Computed values

rev-vdW-DF2 gives a vdW bilayer of In2S3 with α-In2Se3-type layers stacked AbBcA BaCcB and their four-coordinate sides pointing away from each other (vertical pressure Pz = 4 GPa, site labels in bottom-up order, uppercase anions) (remark: not checked against measurements; a layer's own planes slip at some shifts, so it may keep its form only by symmetry) a calculated energy gap of 0.58 eV. HSE06 on r2SCAN+rVV10 geometries predicts that polar orthorhombic (Pca21) HfO2 with Ti on 12.5% of the cation sites ((111) film at -2% biaxial strain, one quasi-random Hf28Ti4O64 cell, uniform polarization reversal with oxygen crossing the cation planes, through Pbcm) has a calculated energy gap (at the transition state) of 4.73 eV. DFT-PBEsol gives zinc blende GaN co-doped with 25% Sr and 25% Ge on the cation sites (fully relaxed, single Ga24Sr12Ge12N48 SQS) (remark: the same calculation in HSE06 missed its lab check) a calculated energy gap (counting any defect levels) of 0.07 eV. HSE06 on r2SCAN+rVV10 geometries predicts that calcium and zirconium co-doped AlN, hexagonal BN-like polymorph with planarity enforced, 8.33% and 8.33% of cation sites respectively (in-plane cell vectors of the wurtzite phase's (0001) plane scaled by -1% biaxial strain, one special quasi-random Al40Ca4Zr4N48 cell) (remark: this method missed its lab check) has a calculated energy gap (counting any defect levels) of 2.74 eV. HSE06 on r2SCAN+rVV10 geometries gives silicon- and carbon-doped cubic rocksalt Al0.75Sc0.25N (2.08% of cation sites and 2.08% of anion sites, respectively) (fully relaxed, single Al35Sc12SiCN47 SQS) (remark: this method missed its lab check) a calculated energy gap (counting any defect levels) of 2.86 eV. HSE06 on r2SCAN+rVV10 geometries predicts that wurtzite Zn0.67Mg0.33O with Li on 8.33% of the cation sites and compensating vacancies on 4.17% of the O sites (zero stress, one Zn28Mg16Li4O46 SQS supercell, coherent switching path through the planar layered-hexagonal structure) has a calculated energy gap (at the transition state) of 3.07 eV. HSE06 on r2SCAN+rVV10 geometries predicts that polar o-HfO2 with 6.25% of the cations replaced by La and 1.56% of the O sites left vacant as compensation ((111) thin film, in-plane biaxial strain -2%, one Hf30La2O63 quasirandom supercell, homogeneous ferroelectric switching with the path passing through the tetragonal polymorph) has a calculated energy gap (at the transition state) of 5.24 eV. rev-vdW-DF2 gives a single HfSe2 sheet placed on a single polar sheet of CuBiP2Se6 (polar layer strained into a √3×√3 on 1×1 coincidence cell at 30° rotation, its side without copper facing HfSe2 and its dipole pointing the opposite way) (remark: not checked against measurements) a calculated energy gap of 0.52 eV.